| crystal | system | method | remark | isotropic ⁵¹V hyperfine coupling a [MHz] | axial ⁵¹V hyperfine coupling b (A∥ = a + 2b) [MHz] |
|---|---|---|---|---|---|
| 4H-SiC | chlorine-for-carbon substitution adjacent to a vanadium-for-silicon substitution, 4H polytype, charge +2, spin 1, on the quasi-cubic site of C and the quasi-cubic site of Si, about C3v symmetry, nucleus: V with 4 C at 1.98 to 2.41 Å and 1 Cl at 2.35 Å, part of the defect and with the most spin | PBEsol on HSE06 geometries | transition-metal guests' couplings missed their lab check; the orbital term is left out, and may be large | -92.0 | 33.9 |
| c-Si | substitutional gold impurity adjacent to vanadium at an interstitial site, charge 0, spin 1, about C3v symmetry, nucleus: V with 9 Si at 2.46 to 2.75 Å and 1 Au at 2.58 Å, part of the defect and with the most spin | HSE06 | transition-metal guests' couplings missed their lab check; the orbital term is left out, and may be large | -116 | -20.5 |